Simulation summary

Q: What does PBE0 give for Ca2Si2As2PBr3 (Cm) (remark: doubtful: it includes the strain energy of another functional's geometry)?
A: The Ca₂Si₂As₃Br₃–Ca₂Si₂P₃Br₃ mixing energy (Cm endmembers as reference) is -4.299 meV per atom.